DFT results

rev-vdW-DF2 gives cyclo[CH2CH2CH2CH2CH]* on Cu(111) a smallest bond length between C of the adsorbate and Cu of the surface of 2.05 Å and a longest carbon-carbon bond length in the adsorbate of 1.55 Å.